crystal; system; method; remark; ²⁹Si isotropic hyperfine coupling constant [MHz]; anisotropic part b of the silicon-29 hyperfine interaction (where A∥ = a + 2b) [MHz]
4H-SiC; substitutional Mg on the Si site complexed with substitutional vanadium on the Si site, 4H polytype, charge 0, spin 1/2, on the hexagonal site of Si and the quasi-cubic site of Si, about C1 symmetry, nucleus: Si with 4 C at 1.85 to 1.89 Å, 1.85 Å from the atom with the most spin, the lower in isotropic coupling's size of 2 such; PBEsol on HSE06 geometries; the isotropic part lacks core polarization; 14.6; 0.15